First-principles data

pristine (-111) facet of m-ZrO2, Br atom (bonded to O and Zr of the surface) of reacted Br2 (split into Br (on Zr) and Br (on O and Zr)), surface concentration Γ = 0.75 nm⁻²; r2SCAN ΔSCF on r2SCAN+rVV10 geometries (remark: not checked against measurements; other products may be lower; less sure, as electrons probably drifted into a level that the hole pulls down); Br 3d5/2 binding energy shift relative to Br bonded to Br in gas-phase Br2 -1.74 eV; final-state term of the Br 3d5/2 CLS (ref. Br bound to Br in gas-phase Br2) -2.07 eV